Calculated properties

Crystal	Case	Functional	Remark	Zinc-67 quadrupolar coupling C_Q [MHz]
a-Ga-Zn-O (cation ratio Ga:Zn = 1:1)	Zn atom (bonded to 4 O; 3.62 Å from the defect) at an O vacancy holding one H (charge -1; as H on metal; the missing O was bonded to 1 Ga and 2 Zn; nearest metals Zn at 1.5 Å, Zn at 2.1 Å, Ga at 2.7 Å, Ga at 2.9 Å and Ga at 3.4 Å)	HSE06 on r2SCAN geometries	such values missed their lab check; a learned potential made the glass; metals trap two of the electrons	-19.6